Calculated properties

Y6Pt3Al2Ga (C2) by MS-PBEl (remark: doubtful: it includes the strain energy of another functional's geometry) -> enthalpy of mixing ΔH_mix from the Amm2 end members Y2PtAl and Y2PtGa -1.683 meV per atom